Calculated properties

1. In₂CrAsTe₃ [R3m, #160]: r2SCAN+rVV10 calculated band gap 0.46 eV
2. NaNbTe₂ [P6₃/mmc, #194]: r2SCAN+rVV10 calculated band gap 0.62 eV